HgCd7Zn8Se8S8 [P1] / r2SCAN meta-GGA / mass density: 5.19 g/cc / E$_{compound}$ − E$_{competing}$ phases: 88 meV per atom / cohesive energy: 2.73 eV per atom